First-principles data

Compound & Symmetry & Case & Functional & Remark & ΔE_sub [eV] \\
\hline
Sc₂Pd₃Al intermetallic & P3̄m1, #164 & cadmium incorporated on the aluminum sublattice, substitution level 1/8 & GAM & doubtful: it includes the strain energy of another functional's geometry & 0.67 \\